Calculated properties

| Compound | Space group | Method | Modulus of rigidity (G) [GPa] | Young's modulus of elasticity [GPa] |
|---|---|---|---|---|
| tetragonal Fe2VAl | P4/mmm, #123 | r2SCAN meta-GGA | 152 | 360 |